Simulation summary

a 180° domain wall on the (010) plane of Pca2_1 HfO2 (with the tetragonal pattern reversed and the polar layers shifted by half a cell) was studied in r2SCAN+rVV10, where its average hafnium bond length within a domain equals 2.143 angstrom, its average bond length of Hf at the domain wall equals 2.144 angstrom and its mean Hf bond length at the transition state for domain-wall motion equals 2.145 angstrom. the 180° domain wall on (010) in polar orthorhombic (Pca21) Hf0.5Zr0.5O2 (with the tetragonal pattern reversed and the polar layers in register, which is locally Pbca, cations ordered in planes that alternate along c, at -1% biaxial strain across the polar axis) was studied in r2SCAN+rVV10, where its average hafnium bond length within a domain equals 2.135 angstrom, its average zirconium bond length within a domain equals 2.150 angstrom, its average bond length of Hf at the domain wall equals 2.133 angstrom, its average bond length of Zr at the domain wall equals 2.149 angstrom, its mean Hf bond length at the transition state for domain-wall motion equals 2.123 angstrom and its mean Zr bond length at the transition state for domain-wall motion equals 2.138 angstrom.